First-principles data

Calculations on Al on Zn's site near the interface of amorphous HfO2 on amorphous InGaZn4O7 (0.1 Å into the amorphous InGaZn4O7 from interface 1) with r²SCAN (remark: one site in one model; shallow levels aren't counted) yield a Fermi-level-independent charge state in the band gap of amorphous InGaZn4O7 of 1 e.
Calculations on an O vacancy with added F near the interface of amorphous Al2O3 on amorphous InGaZn4O7 (0.7 Å into the amorphous Al2O3 from interface 1) with HSE06 (remark: one site in one model; shallow levels aren't counted) yield a Fermi-level-independent charge state in the band gap of amorphous InGaZn4O7 of 1 e.